LDA gives triclinic ordered MoAs0.25P1.75 (space group P1) (remark: doubtful: it includes the strain energy of another functional's geometry) an alloy formation enthalpy from the Cmc21 parent compounds MoP2 and MoAs2 of -1.119 meV/atom.